Simulation summary

rhombohedral InGaZnO4 (R3m) with Pb substituting for 11.1% of the Ga (1.4×10²¹ dopants per cm³) (crystal with separate Ga and Zn layers, neutral dopants in a periodic supercell, undoped r2SCAN lattice parameters, without SOC) was studied in HSE06 on r2SCAN geometries (remark: not checked against measurements), where its magnetic moment per impurity atom equals 1 μB, its magnetic moment of the lead atom equals 0.31 μB and its mag. moment on the atoms bonded to Pb equals 0.54 μB. Within TASK on r2SCAN geometries, heavily thallium-doped 4H-SiC (P6_3mc) with 1.56% silicon-site substitution (7.6×10²⁰ cm⁻³) (uncharged dopants in a regular array, each on a hexagonal site next to 4 carbon atoms, r2SCAN lattice as before doping, 3m symmetry at the dopant, SOC ignored) (remark: not checked against measurements; another form is close in energy, and other methods may prefer it; its carriers are neither clearly free nor bound) is found to have a magnetic moment per impurity atom of 0.87 μB, a magnetic moment of the thallium atom of 0.06 μB and a mag. moment on the atoms bonded to Tl of 0.25 μB. Within LAK on r2SCAN geometries, V-doped SnO2 (P42/mnm, 4.17% of Sn sites substituted, 1.1×10²¹ cm⁻³) (periodic charge-neutral doping, pristine r2SCAN lattice constants, SOC not included) (remark: not checked against measurements) is found to have a magnetic moment per impurity atom of 1 μB, a magnetic moment of the vanadium atom of 1.02 μB and a mag. moment on the atoms bonded to V of -0.11 μB. Within TASK on r2SCAN geometries, R-3c α-Ga2O3 with 1.56% Ce_Ga (Ce concentration 6.5×10²⁰ cm⁻³) (periodic charge-neutral doping, pristine r2SCAN lattice constants, SOC not included) (remark: not checked against measurements; dopant states pin the Fermi level, so the carrier count is an estimate) is found to have a magnetic moment per impurity atom of 0.92 μB, a magnetic moment of the cerium atom of 0.86 μB and a mag. moment on the atoms bonded to Ce of -0.04 μB. MgZnO2 (Pmc2₁) with 3.12% Ce on the Zn site, 6.6×10²⁰ Ce atoms/cm³ (long-range-ordered alloy, regularly spaced neutral dopants, constrained to the pristine r2SCAN cell, no SO coupling) was studied in TASK on r2SCAN geometries (remark: not checked against measurements), where its magnetic moment per impurity atom equals 1.03 μB, its magnetic moment of the cerium atom equals 0.96 μB and its mag. moment on the atoms bonded to Ce equals -0.05 μB. Within TASK on r2SCAN geometries, heavily doped β-Ga2O3 (C2/m) in which Ta occupies 2.5% of the Ga positions (N_Ta = 9.5×10²⁰ cm⁻³) (dopants: neutral and periodic, site neighbors: 6 O, lattice: undoped r2SCAN, site symmetry: m, SOC: off) (remark: not checked against measurements) is found to have a magnetic moment per impurity atom of 1.01 μB, a magnetic moment of the tantalum atom of 0.78 μB and a mag. moment on the atoms bonded to Ta of -0.06 μB. Within r2SCAN+rVV10, 2H-MoTe2:V (P63/mmc, [V] = 5.4×10²⁰ cm⁻³, 4.17% of Mo sites) (layered bulk crystal, neutral dopants repeated periodically, lattice constants of the undoped crystal (r2SCAN+rVV10), site symmetry -6m2) (remark: not checked against measurements; the moment in the relaxation may come from a coarse k-mesh) is found to have a magnetic moment per impurity atom of 0.70 μB. Within r2SCAN, InGaZnO4 (R3m) with W on 6.25% of the Ga sites (7.7×10²⁰ cm⁻³) (crystal with Ga and Zn in separate layers, periodic array of neutral dopants, at the undoped r2SCAN lattice, site symmetry 3m, no spin-orbit coupling) (remark: not checked against measurements; another form is close in energy, and other methods may prefer it) is found to have a magnetic moment per impurity atom of 2.02 μB, a magnetic moment of the tungsten atom of 1.50 μB and a mag. moment on the atoms bonded to W of 0.17 μB.